Ba2ZrSnO6 (space group Fm-3m), neutral Sn-on-Zr antisite, 40-atom cell, from the pure elements by PBE => defect formation energy 5.78 eV
In2BP2As (space group I-4m2), neutral In-on-As antisite, 30-atom cell, from the pure elements by PBEsol => defect formation energy 1.40 eV
antifluorite sodium monoxide, neutral vacancy on the sodium sublattice (V(Na)), 48-atom cell, O-rich growth conditions by PBE => defect formation energy 0.42 eV
β-Si3N4 (space group P63/m), neutral N interstitial, 28-atom cell, N-rich by SevenNet-l3i5 (machine-learned potential) => defect formation energy 4.59 eV
Au2Na (space group Fd-3m), neutral Na vacancy, 24-atom cell, Na-rich by r2SCAN => defect formation energy 1.49 eV
ordered Ta0.5Nb0.5C (space group P-6m2), neutral vacancy on the niobium sublattice (V(Nb)), vs. pure elements, 32 atoms/cell by MACE-MPA-0 (machine-learned potential) => defect formation energy 4.44 eV
ordered MoS1.5Se0.5 (space group P-3m1), neutral vacancy on the molybdenum sublattice (V(Mo)) (next to 6 S), vs. pure elements, 36 atoms/cell by PBE+rVV10L (remark: doubtful: it includes the strain energy of another functional's geometry) => defect formation energy 6.72 eV
ZrSi3O8 (space group P3), neutral vacancy on the oxygen sublattice (V(O)) (site 3 of 4), vs. pure elements, 36 atoms/cell by PBE (remark: doubtful: it includes the strain energy of another functional's geometry) => defect formation energy 4.46 eV